W2Ru2Cu3Ni [Fmmm] was studied in PBEsol, where its mean density of states in a window of roughly ±0.4 eV centred on EF equals 0.743 states/eV per atom, its VRH shear modulus G equals 68.50 GPa, its Young's modulus (Voigt–Reuss–Hill average) equals 188.8 GPa, its maximum zone-centre vibrational frequency of the computational cell equals 245.9 1/cm, its mixing energy relative to WRuNi₂ and WRuCu₂ in the P4/mmm structure equals 8.335 meV/atom and its polycrystalline Poisson's ratio ν (Hill average) equals 0.378.
In₃Al₅N₆P₂ [P3m1, trigonal] was studied in r2SCAN, where its mean density of states in a window of roughly ±0.4 eV centred on EF equals 0.052 states/eV per atom.
Within HSE06, a neutral cobalt-on-molybdenum antisite (14-fold site) in Mo₄Co₃ [Cmmm, orthorhombic] (28-atom supercell) is found to have a mean density of states in a window of roughly ±0.4 eV centred on EF of 0.551 states/eV per atom, a spin polarization near the Fermi level of 2.33 %, a total spin moment ms of the cell of 27.37 μB and a maximum spin magnetic moment on a single atom of 2.087 μB.
Within HSE06, the neutral platinum vacancy (next to 1 Pt and 4 Sb) in BaPt₂Sb₂ [C2/m, monoclinic] (40-atom supercell) is found to have a mean density of states in a window of roughly ±0.4 eV centred on EF of 0.409 states/eV per atom.
Al₁₂Co₂Ni [C2/m, monoclinic] was studied in vdW-DF2, where its mean density of states in a window of roughly ±0.4 eV centred on EF equals 0.376 states/eV per atom.
A germanium dopant on a nickel site in Ba₂NiBiO₆ [Fm-3m, cubic] (sublattice concentration 1/4) was studied in PBEsol, where its mean density of states in a window of roughly ±0.4 eV centred on EF equals 0.504 states/eV per atom.
A barium dopant on a lanthanum site (next to 4 Ga and 10 La) in La₈FeGa₂ [P-1, triclinic] (sublattice concentration 1/24) was studied in HSEsol, where its mean density of states in a window of roughly ±0.4 eV centred on EF equals 0.686 states/eV per atom.
Zr₂Ni₂Au [P4/mbm, tetragonal] was studied in PBEsol, where its mean density of states in a window of roughly ±0.4 eV centred on EF equals 0.689 states/eV per atom.
Within BEEF-vdW, a tin dopant on a titanium site in 211 MAX phase Ti₂AlC (sublattice concentration 1/16) is found to have a mean density of states in a window of roughly ±0.4 eV centred on EF of 0.399 states/eV per atom.
A neutral tantalum self-interstitial in TaNbInC [P-6m2, hexagonal] (32-atom supercell) was studied in HSE06, where its mean density of states in a window of roughly ±0.4 eV centred on EF equals 0.329 states/eV per atom.
A neutral hydrogen interstitial in AgCuO₂ [P6₃/mmc, hexagonal] (32-atom supercell) was studied in r2SCAN (remark: doubtful: the run may have ended in a false, metastable or unconverged electronic or spin state), where its mean density of states in a window of roughly ±0.4 eV centred on EF equals 0.210 states/eV per atom, its spin polarization near the Fermi level equals -12.10 % and its total spin moment ms of the cell equals 13.82 μB.
Sc₂Te [C2/m, monoclinic] was studied in HSE12s, where its mean density of states in a window of roughly ±0.4 eV centred on EF equals 0.624 states/eV per atom.
Within PBEsol, a palladium dopant on a gold site in Zr₄AuSnC₂ [P-6m2, hexagonal] (sublattice concentration 1/4) is found to have a mean density of states in a window of roughly ±0.4 eV centred on EF of 0.513 states/eV per atom.
Fe₄Pt₃Ni₇ [P4/mmm, tetragonal] was studied in PBEsol, where its mean density of states in a window of roughly ±0.4 eV centred on EF equals 1.128 states/eV per atom, its spin polarization near the Fermi level equals -42.01 % and its maximum spin magnetic moment on a single atom equals 2.715 μB.
Within PBEsol, Lu₄Ru₇Ge₆ [Im-3m, cubic] is found to have a mean density of states in a window of roughly ±0.4 eV centred on EF of 0.750 states/eV per atom.
Ni substituting for Co in Fe2CoPt3 [P4/mmm] (12.5% Ni) was studied in PBEsol, where its mean density of states in a window of roughly ±0.4 eV centred on EF equals 0.929 states/eV per atom, its spin polarization near the Fermi level equals -41.61 %, its total spin moment ms of the cell equals 69.38 μB and its maximum spin magnetic moment on a single atom equals 2.941 μB.
Within PBEsol, an indium dopant on a zinc site (site 2 of 3) in Sr₂Zn₄AlSn₃ [C222, orthorhombic] (sublattice concentration 1/12) is found to have a mean density of states in a window of roughly ±0.4 eV centred on EF of 0.246 states/eV per atom.
Within LDA, Ba2RhAuN [P4/mmm] is found to have a mean density of states in a window of roughly ±0.4 eV centred on EF of 0.379 states/eV per atom.
TaNbPt6 [Pmm2] was studied in r2SCAN, where its mean density of states in a window of roughly ±0.4 eV centred on EF equals 0.527 states/eV per atom and its mixing energy relative to TaPt₃ and NbPt₃ in the Pmmn structure equals -0.111 meV/atom.
A neutral hydrogen interstitial in Au₈In [C2/m, monoclinic] (27-atom supercell) was studied in PBEsol, where its mean density of states in a window of roughly ±0.4 eV centred on EF equals 0.291 states/eV per atom.
Zr₄CuSe₄S₄ [I-4m2, tetragonal] was studied in r2SCAN, where its mean density of states in a window of roughly ±0.4 eV centred on EF equals 0.306 states/eV per atom.
An arsenic dopant on a silicon site in Sr₂Ir₂GaSi [P4mm, tetragonal] (sublattice concentration 1/4) was studied in HSE06, where its mean density of states in a window of roughly ±0.4 eV centred on EF equals 0.430 states/eV per atom.
Within PBEsol, a neutral Rh-on-Ge antisite in La2Rh3Ge [R-3m] (24-atom cell) is found to have a mean density of states in a window of roughly ±0.4 eV centred on EF of 0.519 states/eV per atom.
Within PBEsol+SOC, a scandium dopant on a niobium site in A15 Nb₃Ge [Pm-3n, cubic] (dopant: Sc, 16.7%) is found to have a mean density of states in a window of roughly ±0.4 eV centred on EF of 1.118 states/eV per atom.
Within r2SCAN+SOC, Bi substituting for Si in Ta4SiSe8 [F-43m] (1 in 4) is found to have a mean density of states in a window of roughly ±0.4 eV centred on EF of 0.450 states/eV per atom.
A molybdenum dopant on a titanium site (site 3 of 3) in Ti₃W₃Al₂C₄ [P3m1, trigonal] (dopant: Mo, 16.7%) was studied in PBEsol, where its mean density of states in a window of roughly ±0.4 eV centred on EF equals 0.481 states/eV per atom.
Within HSE06, a scandium dopant on a zirconium site in MgZr₂As₂ [P4/mbm, tetragonal] (sublattice concentration 1/12) is found to have a mean density of states in a window of roughly ±0.4 eV centred on EF of 0.299 states/eV per atom.
Within PBEsol, Ti₂Ag₃ [I4/mmm, tetragonal] is found to have a mean density of states in a window of roughly ±0.4 eV centred on EF of 0.987 states/eV per atom, a spin polarization near the Fermi level of 6.30 % and a maximum spin magnetic moment on a single atom of 0.520 μB.
An iron dopant on a ruthenium site in Ta₃Ru [Pm-3n, cubic] (sublattice concentration 1/8) was studied in r2SCAN, where its mean density of states in a window of roughly ±0.4 eV centred on EF equals 0.602 states/eV per atom.
The neutral silicon vacancy (4-fold site) in CaZrFe₄Si₄ [P4/mmm, tetragonal] (40-atom supercell) was studied in HSE12s, where its mean density of states in a window of roughly ±0.4 eV centred on EF equals 0.309 states/eV per atom, its spin polarization near the Fermi level equals -16.03 % and its maximum spin magnetic moment on a single atom equals 3.027 μB.
The neutral aluminum vacancy in NbCuAl₂ [P4/mmm, tetragonal] (32-atom supercell) was studied in r2SCAN+SOC, where its mean density of states in a window of roughly ±0.4 eV centred on EF equals 0.336 states/eV per atom.
Hf substituting for Ti in Ti6Pt7Al16 [Fm-3m] (1 in 6) was studied in AM05, where its mean density of states in a window of roughly ±0.4 eV centred on EF equals 0.327 states/eV per atom.